{"formula": "InGaZnO4 (amorphous)", "case": "In atom (bonded to 5 O; to 6 O without the defect; 2.09 Å from the defect) at an O vacancy (charge 0; the missing O was bonded to 3 In and 1 Ga; nearest metals In at 1.5 Å, In at 2.1 Å, Ga at 2.5 Å, In at 2.8 Å and Ga at 3.5 Å)", "xc": "r²SCAN", "remark": "such values missed their lab check, which had only other elements; a learned potential made the glass", "¹¹⁵In quadrupolar coupling constant C_Q [MHz]": 184, "η_Q": 0.69}